rVV10 predicts that C6H2Al2Cl2O4 in P-1 has an E_f of -1.0 eV per atom.